Computed values

[PBEsol] Q³ α-cristobalite SiO2(101) surface (4.9 SiOH nm⁻²), band of the skeletal bend at N bonded to two C and Hf (mixed with the skeletal bend at Hf bonded to three N and two O; the 2nd highest in wavenumber of 3 such; 2 modes per cell) at the reacting site after the step O-H* + Hf(NEt2)4 → O-Hf(NEt2)3* + HNEt2, lateral cell size 1.6 nm² (remark: such values missed their lab check in r2SCAN+rVV10; the product may have lower forms; less sure, as it couples to atoms that were held): harmonic wavenumber (intensity-weighted mean) = 465 cm-1